Simulation summary

## a-In–Ga–Zn–O with cation ratio In:Ga:Zn = 4:1:1, O atom (bonded to 1 In, 1 Ga and 1 Zn at 1.88 to 2.14 Å), sample 2, generated by quenching, no defect introduced
LAK on r²SCAN geometries results
remark: such values missed their lab check; a learned potential made the glass
nuclear quadrupole coupling constant C_Q of ¹⁷O: 3.63 MHz

## MoOI$_{3}$(ads) on hex. MoSi$_{2}$(10$\bar{1}$1) (Si-term.)
optB88-vdW//rev-vdW-DF2 results
remark: the same calculation in rev-vdW-DF2 missed its lab check; the surface itself rearranges
adsorption energy ΔE$_{ads}$ (exothermic negative): -3.68 eV
energy of formation from Mo(s), HI(g), H$_{2}$O(g) and H$_{2}$(g): -4.75 eV

## solid W(C13H28N3)(NtBu)2Cl (C13H28N3 has SMILES CC(C)N=C([N-]C(C)C)N(C(C)C)C(C)C), P$\bar{1}$ molecular crystal with 2 formula units in the primitive unit cell
rev-vdW-DF2 results
density ρ: 1.456 g/cm^3

## metal-ferroelectric-metal stack of (111)-oriented Pca2_1 HfO$_{2}$ and Si-terminated NiSi$_{2}$(111) at zero bias, 6 cation layers, fluorite (C1) NiSi$_{2}$ pseudomorphic to the film, single ferroelectric domain, abrupt junctions, P relative to centrosymmetric cubic fluorite
LDA on r²SCAN+rVV10 geometries results
remark: the same calculation in r2SCAN+rVV10 missed its lab check; the electrode is strained by up to 6.5%; includes any change in the interface's bonding
Φ$_{n}$(P away from electrode) − Φ$_{n}$(P toward electrode): -0.42 eV

## bare amorphous HfO2, reaction Hf* + CH3OH(g) → Hf(OCH3)* + H* (on O) at a top Hf atom (originally bonded to 5 O), 1.19 nm² cell
r²SCAN+rVV10 results
remark: not checked against measurements; one patch of a glass that a learned potential made
ΔE$_{uptake}$ of the ligand: -2.43 eV

## a-TiO$_{2}$ (4.1 OH/nm²), reaction O-H* + Ti(NMe2)4 → O-Ti(NMe2)3* + HNMe2 (Ti(NMe2)4 = tetrakis(dimethylamido)titanium) at a full inhibitor layer of bis(dimethylamino)dimethylsilane (bound by SiMe2(NMe2)2 + H* → SiC4H12N* + C2H7N; 2.0 per nm²), less one molecule per cell,, supercell area 1.46 nm², p$_{gas}$ = 10 Pa
transition-state theory on rev-vdW-DF2//r²SCAN+rVV10 results
remark: not checked against measurements; an unconfirmed saddle; one patch of a glass that a learned potential made; with estimated vibrations
log10(r$_{net}$ / s⁻¹) per site at 150 °C, competing reactions neglected: -2.9
log10(r$_{net}$ / s⁻¹) per site at 250 °C, competing reactions neglected: -3.7
log10(r$_{net}$ / s⁻¹) per site at 350 °C, competing reactions neglected: -4.3

## α-Al2O3 (space group R-3c), F on O's site, charge -1, F relaxed off the site, like an interstitial beside a vacancy, no free-carrier scattering, 1e20 defects/cm³, 300 K, relaxation-time approximation
PBEsol (partly with r²SCAN force constants) + T-matrix and Boltzmann transport results
remark: the same calculation in r2SCAN missed its lab check on dopants that give free carriers; the defect's scattering is probably a little low
frequency below which phonons carry 50% of the heat: 5.1 THz
phonon mean-free-path threshold below which 50% of heat conduction occurs: 30 nm

## one F atom replacing one O atom in amorphous In-Zn oxide (In:Zn atomic ratio 1:5), Fermi level at the conduction band edge, reference states ½F$_{2}$ and ½O$_{2}$, oxygen site with original nearest neighbors Zn (1.98 Å) and In (2.09, 2.10 Å)
HSE results
remark: a learned potential made the glass; not checked against measurements; one site in one model; in a larger cell the conduction band may take its electrons; includes a lasting rearrangement of the glass
ΔE$_{f}$ (charge -1): -0.60 eV

## a-In–Ga–Zn–O with cation ratio In:Ga:Zn = 2:1:1, O atom (neighbours Ga at 1.92 Å (which has 5 O), In at 2.02 Å (5 O), In at 2.03 Å (6 O); 3.75 Å from the defect) at an O vacancy (charge 0; the missing O was bonded to 2 In, 1 Ga and 1 Zn; nearest metals Zn at 1.4 Å, In at 2.3 Å, In at 2.4 Å, Ga at 2.4 Å and Zn at 3.5 Å), spectrum broadened by 1 eV, photon energies calibrated using the experimental ZnO peak
r²SCAN with half a core hole results
remark: such values missed their lab check; a learned potential made the glass; it may ionize in a larger cell
O K-edge onset energy (σ = 0.25 Mb): 531.72 eV
centre of gravity of the oxygen K-edge X-ray absorption spectrum over 528–548 eV: 539.29 eV
1st peak energy in O K-XANES (of 4 peaks): 534.4 eV
position of the 2nd of 4 oxygen K-edge absorption peaks: 540.5 eV
O K-edge absorption peak energy (3rd of 4 peaks): 544.4 eV
photon energy of the 4th of 4 absorption maxima at the oxygen K edge: 547.0 eV

## (0001) face of beta-Si$_{3}$N$_{4}$ carrying 6.0 NH$_{2}$ sites and 6.0 NH sites per nm², band of the scissor of NH2 bonded to Si (3 modes per cell) at the reacting site before the step N-H* + Hf(OMe)4 → N-Hf(OMe)3* + MeOH, A$_{cell}$ = 1.5 nm²
r²SCAN+rVV10 results
remark: not checked against measurements
infrared band strength per cell for out-of-plane polarisation: 94 km/mol

## a-In–Ga–Zn–O with cation ratio In:Ga:Zn = 1:3:2, O atom (bonded to 2 Ga and 1 Zn at 1.82 to 2.04 Å), sample 2, generated by quenching, no defect introduced
LAK on r²SCAN geometries results
remark: such values missed their lab check; a learned potential made the glass
nuclear quadrupole coupling constant C_Q of ¹⁷O: 5.51 MHz

## isolated O⁰–Mg⁰ atom pair, in the lowest electronic state located
scalar-relativistic r²SCAN results
E(HOMO) at a distance of 1.3 Å: -5.19 eV
E(HOMO) at a distance of 1.4 Å: -5.42 eV
E(HOMO) at a distance of 1.5 Å: -5.62 eV

## isolated W adatom on the bare AlN(10$\bar{1}$0) surface
rev-vdW-DF2 results
remark: the same calculation in r2SCAN+rVV10 missed its lab check on barriers; assumes that the spin changes freely along the path
surface migration energy by the hopping mechanism, easiest direction: 0.542 eV

## Al$_{3}$Zr (space group I4/mmm, tetragonal), v$_{Zr}$ center, ZrAl3 prototype, tI16
RPBE + dilute-defect thermodynamics results
remark: the same calculation in r2SCAN missed its lab check on diffusion in compounds
apparent defect formation energy at 300 °C, stoichiometric composition: 1.43 eV
Arrhenius formation energy at 300 °C in Al-rich material (0.2 at.% excess Al): 0.04 eV
Arrhenius formation energy at 300 °C in Zr-rich material (0.2 at.% excess Zr): 2.50 eV

## CH3NHCH2 adsorbed on Ni(111)
rev-vdW-DF2 results
d$_{min}$(C–Ni), adsorbate C to surface Ni: 2.04 angstrom
d$_{min}$(N–Ni), adsorbate N to surface Ni: 1.97 angstrom
longest intra-adsorbate C-H bond length: 1.12 angstrom
longest intra-adsorbate C-N bond length: 1.48 angstrom
adsorbate N–H bond length: 1.03 angstrom

## clean Ag(111), recoil ejection of Ag from the surface, 0.86 nm² cell at 0 K, one run after an energy transfer of 3.86 eV knocks the outermost Ag outward along the normal, initially 9 Ag–Ag bonds to the surface
r²SCAN molecular dynamics results
net potential-energy increase ΔE$_{p}$ after 190.77 fs: 3.25 eV
net potential-energy increase ΔE$_{p}$ after 244.77 fs: 3.37 eV

## pristine (010) facet of Pnma NiSi (smallest lattice constant b), surface Si atom (bonded to 4 Ni and Si, and to O of the adsorbate; 0.1 Å above the adsorbate-free surface's top heavy atom; one of 2 alike) beside intact adsorbed Mo(CO)6, adsorbed at an areal density of 0.89/nm²
r²SCAN on r²SCAN+rVV10 geometries results
remark: the thin slab distorts; the surface is metastable, as it has a lower form; at best metastable, as a reacted form is lower; a bond of the surface opens
initial-state Bader charge of Si (no core hole): 1.09 e
q$_{Bader}$(Si) with the core hole (hole charge included): 0.41 e
range of initial-state Si 2p3/2 core-level shifts among like atoms (max − min): 0.13 eV

## bixbyite In$_{2}$O$_{3}$ (space group Ia$\bar{3}$, cubic), C$_{O}$-N$_{O}$, defect charge of +3
r²SCAN results
remark: such values missed their lab check
O 1s binding energy shift from the defect-free crystal in the initial-state approximation, for one atom 4.2 Å from the defect centre (lower value of 2 site types at this distance): 1.13 eV
O 1s BE(defective) − BE(pristine), initial state only, single atom, higher-valued of 2 kinds of site at 4.2 Å from the defect centre: 1.26 eV
initial-state ΔBE(O 1s) vs. defect-free crystal (single atom at r = 4.3 Å from defect center): 1.07 eV

## Au (space group Fm$\bar{3}$m, cubic), Mn$_{Au}$ center
r²SCAN + defect scattering theory results
remark: the functionals differ widely
residual resistivity increase per at.% of defects, dilute limit: 2.27 μΩ cm per at.%

## polar orthorhombic HfO$_{2}$ (Pca2₁) with N on 3.12% of anion sites, charge-compensated by vacancies on 1.56% of O sites, +2% biaxially strained single-domain (001) film, Hf$_{32}$O$_{61}$N$_{2}$ cell, axes 1 and 3 along the long axis and the fluorite-referenced polarization, respectively
r²SCAN results
remark: not checked against measurements
elastic stiffness coefficient c44 (Voigt notation): 86 GPa
elastic stiffness coefficient c55 (Voigt notation): 68 GPa
elastic stiffness coefficient c66 (Voigt notation): 103 GPa

## monoclinic (P21/c) ZrO2 with Ga on 12.5% of the cation sites and Nb on 12.5% of the cation sites, stress-free, one quasi-random Zr24Ga4Nb4O64 cell
r²SCAN+rVV10 results
remark: not checked against measurements
one third of the trace of the optical dielectric tensor: 4.99

## CH$_{3}$N(CH$_{2}$)NH$_{2}$* → CH$_{3}$NCH$_{2}$* + NH$_{2}$* on the Mo/N-terminated β-Mo$_{2}$N(001) surface
rev-vdW-DF2 results
remark: this method missed its lab check
forward activation barrier from the adsorbed reactant: 0.30 eV

## H$_{3}$PO$_{4}$-mediated Si–N bond hydrolysis in Si(CH$_{3}$)$_{2}$(NH$_{2}$)–NHSiH$_{3}$ (SiCN cluster model) in water, 3 additional explicit water molecules, 1 M etchant, associative mechanism
ωB97M-V/SMD//B3LYP-D4 results
remark: this method missed its lab check; ωB97M-V's Si-N barriers are far below those from measured etch rates
free energy of activation ΔG$_{act}$ (25 °C, max. rise from reactants or any prior minimum): 43.9 kJ/mol
log10 of the pseudo-first-order Eyring rate constant per bond in s⁻¹ at 25 °C and 1 mol/L etchant: 5.1
common logarithm of the per-bond second-order rate constant k$_{2}$ in L mol⁻¹ s⁻¹ (Eyring theory, 25 °C, infinite dilution): 8.1

## cyclo[CCHCH$_{2}$CHCHCHCHCH] on Si-terminated IrSi(011) (axes b < a < c)
rev-vdW-DF2 results
d$_{min}$(C–Ir), adsorbate C to surface Ir: 2.07 angstrom
d$_{min}$(C–Si), adsorbate C to surface Si: 1.92 angstrom
length of the longest C-C bond within the adsorbed species: 1.58 angstrom